Simulation summary

1. B1 SrSe: r2SCAN meta-GGA G_Hill 29.95 GPa, Young's modulus E in the Hill approximation 73.49 GPa, single-crystal elastic constant C11 103.7 GPa, single-crystal elastic constant C12 15.44 GPa, single-crystal elastic constant C44 23.00 GPa
2. ordered Ca0.5Sr0.5GeO3 (space group P4/mmm): rigid-ion Morse (force field) G_Hill 115.5 GPa, Young's modulus E in the Hill approximation 292.1 GPa, single-crystal elastic constant C11 306.8 GPa, single-crystal elastic constant C12 160.1 GPa, single-crystal elastic constant C13 156.3 GPa, single-crystal elastic constant C33 303.0 GPa
3. L12 NbRh3: PET-OMat-S (machine-learned potential) G_Hill 136.0 GPa, Young's modulus E in the Hill approximation 343.1 GPa, single-crystal elastic constant C11 367.1 GPa, single-crystal elastic constant C12 176.3 GPa, single-crystal elastic constant C44 172.5 GPa, Poisson's ratio from the Hill-averaged bulk and shear moduli 0.262
4. cubic PbTiO3: MACE-MPA-0 (machine-learned potential) G_Hill 89.14 GPa, Young's modulus E in the Hill approximation 228.8 GPa, single-crystal elastic constant C11 285.6 GPa, single-crystal elastic constant C12 121.3 GPa, single-crystal elastic constant C44 94.11 GPa, Poisson's ratio from the Hill-averaged bulk and shear moduli 0.283 [experiment: C11 234 GPa (cubic paraelectric, 783 K), C44 62 GPa (cubic paraelectric, 783 K); PbTiO3 (P4mm): Young's modulus 81 GPa (298 K); PbTiO3 (tetragonal perovskite, P4mm): Poisson's ratio 0.2]
5. ordered Sn0.5Ge1.5SiN4 (space group Pm): MACE-MPA-0 (machine-learned potential) G_Hill 66.94 GPa, Young's modulus E in the Hill approximation 174.5 GPa, Poisson's ratio from the Hill-averaged bulk and shear moduli 0.303, empirical Vickers hardness estimate 10.11 GPa, longitudinal sound speed in the polycrystalline material 7.066 km s⁻¹, aggregate shear-wave velocity VS 3.753 km s⁻¹
6. alpha-Ti: SevenNet-l3i5 (machine-learned potential) G_Hill 17.01 GPa, Young's modulus E in the Hill approximation 48.70 GPa, single-crystal elastic constant C11 134.7 GPa, single-crystal elastic constant C12 110.6 GPa, single-crystal elastic constant C13 107.5 GPa, single-crystal elastic constant C33 143.4 GPa [experiment: shear modulus 45.6 GPa (α), Young's modulus 120 GPa (hcp), C11 162.4 GPa (hcp, single crystal, 298 K), C12 92 GPa (α, hexagonal close-packed, single crystal, 298 K, adiabatic), C13 69 GPa (α, hexagonal close-packed, single crystal, 298 K, adiabatic), C33 180.7 GPa (single crystal)]
7. CsKNO8Br (space group I-4m2): SevenNet-0 (machine-learned potential) G_Hill 6.24 GPa, Young's modulus E in the Hill approximation 16.76 GPa, single-crystal elastic constant C11 33.92 GPa, single-crystal elastic constant C12 13.82 GPa, single-crystal elastic constant C13 10.48 GPa, single-crystal elastic constant C33 25.48 GPa
8. In2GaP2As (space group P3m1): r2SCAN meta-GGA G_Hill 36.70 GPa, Young's modulus E in the Hill approximation 93.45 GPa, single-crystal elastic constant C11 122.1 GPa, single-crystal elastic constant C12 42.52 GPa, single-crystal elastic constant C13 37.15 GPa